First-principles data

| compound | space group | case | theory | remark | result |
|---|---|---|---|---|---|
| hexagonal Cs3PoSe | P-6 | Sb_Po center (site 2 of 2), 1 out of 6 | DFT (PBEsol) | - | net spin magnetisation per cell 1 μ_B; maximum site-projected spin moment 0.671 μ_B |
| cubic GeMg2O4 | Fd-3m | Cu_Ge center, 1 out of 8 | DFT (PBEsol) | - | net spin magnetisation per cell 3 μ_B; maximum site-projected spin moment 1.017 μ_B |
| CoPtF6 | R-3 | Ni substituting for Co, 1 in 4 | r2SCAN meta-GGA | - | net spin magnetisation per cell 11 μ_B; maximum site-projected spin moment 2.688 μ_B |
| orthorhombic In2S3 | Fddd | neutral V_In center (site 1 of 2), 40-atom simulation cell | r2SCAN meta-GGA | - | net spin magnetisation per cell 3 μ_B; maximum site-projected spin moment 0.569 μ_B |
| monoclinic CoFe2Ni | Cm | neutral Fe_Ni center, 36-atom simulation cell | DFT (PBEsol) | doubtful: two programs disagree under PBEsol | net spin magnetisation per cell 63.36 μ_B |
| trigonal ordered AlTe0.5Se0.5 | P3m1 | Zn_Al center (site 2 of 4), 1 out of 16 | DFT-LDA | doubtful: the moment doesn't fit the electron count, so bands are partly filled on this k-mesh | net spin magnetisation per cell 0.533 μ_B; maximum site-projected spin moment 0.042 μ_B |
| hexagonal ordered MoS0.5Te1.5 | P-6m2 | neutral V_Mo center (site 2 of 3), 36-atom simulation cell | r2SCAN+rVV10 | doubtful | net spin magnetisation per cell 0.429 μ_B; maximum site-projected spin moment 0.046 μ_B |
| trigonal O14Pb3TeV2Zn3 | P321 | Sb_Pb center, 1 out of 6 | DFT (PBEsol) | - | net spin magnetisation per cell 1 μ_B; maximum site-projected spin moment 0.143 μ_B |
| ScMnRh6 | Pmmm | neutral O interstitial, 32-atom cell | HSE06 hybrid DFT | - | net spin magnetisation per cell 0.001 μ_B; maximum site-projected spin moment 4.221 μ_B |
| rhombohedral BBr2KO3Zn2 | R32 | As_O center, 1 out of 12 | DFT (PBEsol) | - | net spin magnetisation per cell 1 μ_B; maximum site-projected spin moment 0.221 μ_B |
| tetragonal AsH6NO4 | I-42d | W_As center, 1 out of 4 | r2SCAN meta-GGA | - | net spin magnetisation per cell 1 μ_B |
| tetragonal As2Cd | I4_122 | Ru_Cd center, 1 out of 8 | DFT (PBEsol) | doubtful: the moment doesn't fit the electron count, so bands are partly filled on this k-mesh | net spin magnetisation per cell 0.511 μ_B; maximum site-projected spin moment 0.240 μ_B |
| monoclinic AlCa2MnO5 | Cm | Sn_Al center, 1 out of 4 | HSE06 hybrid DFT | - | net spin magnetisation per cell 17 μ_B; maximum site-projected spin moment 3.733 μ_B |
| cubic CmO2 | Fm-3m | Y_Cm center, 1 out of 8 | HSE06 hybrid DFT | - | net spin magnetisation per cell 41 μ_B; maximum site-projected spin moment 5.759 μ_B |
| rhombohedral ordered AlP0.2Sb0.8 | R3m | Pb_Al center (site 1 of 5), 1 out of 20 | r2SCAN+rVV10 | doubtful: the moment doesn't fit the electron count, so bands are partly filled on this k-mesh | net spin magnetisation per cell 0.556 μ_B; maximum site-projected spin moment 0.081 μ_B |
| triclinic F4Ni | P-1 | Cl_F center (3-fold site), 1 out of 28 | r2SCAN meta-GGA | - | net spin magnetisation per cell 14 μ_B; maximum site-projected spin moment 1.750 μ_B |